{"compound": "Pt4AlGa3", "space_group": "Im-3m", "method": "rSCAN", "remark": "doubtful: it includes the strain energy of another functional's geometry", "excess enthalpy over a mechanical mixture of Pm-3m PtAl and Pm-3m PtGa [meV/atom]": 11.68}